DFT results

bare Ir(111) surface, Si atom (in C6H18N3Si; bonded to 3 N, and to Ir of the surface) of reacted SiH(NMe2)3 (split into C6H18N3Si (on Ir) and H (on Ir)), surface concentration Γ = 0.98 nm⁻² | PBEsol ΔSCF on r²SCAN+rVV10 geometries (remark: not checked against measurements; other products may be lower) | core-level Si 2p3/2 binding-energy shift (relative to Si bonded to H and 3 N in gaseous SiH(NMe2)3, after adding the adsorbate-free surface's work function) 0.45 eV